Calculated properties

Compound	Case	Method	Remark	Bond length d(Ti-H) [Å]	d<sub>min</sub>(Ti–Si) [Å]	max. Ti-Si bond distance [Å]
TiSi<sub>2</sub>(001) (Strukturbericht C54, clean surface)	surface Ti atom (bonded to H and 8 Si; level with the adsorbate-free surface's top heavy atom) beside intact adsorbed SiH3(NiPr2), adsorbate coverage of 0.64 per nm²	r2SCAN+rVV10	the thin slab distorts; the surface is metastable, as it has a lower form; a bond of the surface opens	1.91	2.57	2.78